compound	symmetry	system	theory	remark	E_f [eV atom⁻¹]
Sn2GeS3	-	two-dimensional crystal	WC	doubtful: it includes the strain energy of another functional's geometry	-0.34
W5Mo	P4/mmm	-	MACE-MPA-0 (machine-learned potential)	-	0.00
ordered ZnSe0.2Te0.8	I-4	-	DFT (r2SCAN)	-	-0.61
IrRh2S8	P-1	-	DFT (r2SCAN)	-	-0.49
Ti2RuSi2	P4/mbm	-	DFT (PBEsol)	-	-0.83
Ca4YSe5	I4/m	-	SevenNet-0 (machine-learned potential)	-	-2.01
PoHgSe2	C2/m	-	PET-MAD-S 1.6+D3(BJ) (machine-learned potential)	-	-0.16
Fe6SiSn2	P-62m	-	WC	-	0.00
V4Pt5Pd	P4/mmm	-	DFT (LDA)	-	-0.53
Ti3V2C5	C2/m	-	rMS-RPBEl	-	-0.74
Ti7Rh	Immm	-	DFT (r2SCAN)	-	-0.22
NiCu	I4_1/amd	-	AM05	doubtful: it includes the strain energy of another functional's geometry	0.05
KAuCl2	C2/m	-	DFT (r2SCAN)	-	-1.25
Ca4Bi4O8IBr2Cl	P1	-	hybrid DFT (HSE06)	-	-1.99
Ni8Cu3	C2/m	-	MACE-MPA-0 (machine-learned potential)	-	0.03
ordered Hf0.75Zr0.25Se3	Cm	-	DFT (LDA)	doubtful: it includes the strain energy of another functional's geometry	-1.05
CaPtH4	Immm	-	hybrid DFT (HSE06)	-	-0.56
SrCaIn2Al2TeSe7	P1	-	DFT (r2SCAN)	-	-1.25
La6ZnIn	I4/mmm	-	hybrid DFT (HSE06)	doubtful: it includes the strain energy of another functional's geometry	-0.22
Pt2Cu	R-3m	-	DFT (r2SCAN)	-	-0.11
CrInSe3	Cmc2_1	-	SevenNet-0 (machine-learned potential)	doubtful: it includes the strain energy of another functional's geometry	-0.50
Ti3Pt	Pm-3n	-	MACE-MPA-0 (machine-learned potential)	-	-0.67
Ag3AuSn4Sb4	P-43m	-	hybrid DFT (HSE06)	-	0.09
BaAl2Se2Te2	Cccm	-	DFT (PBEsol)	-	-1.06